Computed values

| Compound | Case | Functional | Remark | Result |
|---|---|---|---|---|
| ferroelectric orthorhombic HfO2 | Nb-for-Hf substitution | r²SCAN | this charge state isn't settled | Bader charge of the Nb atom (defect charge -3) 1.43 e |
| amorphous SiO2 with 4.1 OH per nm² | reaction O-H* + Hf(OiPr)4 → O-Hf(OiPr)3* + iPrOH (Hf(OiPr)4 = tetraisopropoxohafnium) at a full inhibitor layer of bis(dimethylamino)dimethylsilane (bound by SiMe2(NMe2)2 + H* → SiC4H12N* + C2H7N; 2.1 per nm²), less one molecule per cell,, 1.45 nm² cell | r2SCAN+rVV10 | an unconfirmed saddle; one patch of a glass that a learned potential made; the reference layer relaxed to a lower form; the slab has a lower form | Bader charge of the reacting H atom at the transition state 0.63 e; Bader charge of the reacting Hf atom at the transition state 2.65 e |
| neutral Sc atom interacting with a neutral Se atom in vacuum | lowest-lying state found, unrestricted orbitals | scalar-relativistic r2SCAN | - | net number of unpaired spins (2 Å apart) 1 |
| pristine Mo(110) | reaction [C4H9S]* + SiH2(NEt2)2 → NEt2* + [C4H9S]SiH2(NEt2) (SiH2(NEt2)2 = bis(diethylamino)silane) at a full inhibitor layer of butanethiol (bound by BuSH → C4H9S* + ½ H2; 5.9 per nm²), less one molecule per cell,, 10 Pa gas pressure, 1.54 nm² cell | transition-state theory on r2SCAN+rVV10 | not checked against measurements; from a constrained structure, not a true saddle; with estimated vibrations | log10 of the prefactor of the reaction from the adsorbed state in s⁻¹ (250 °C) 11.7; log10 of the rate constant of the reaction from the adsorbed state in s⁻¹ (250 °C) -35.4 |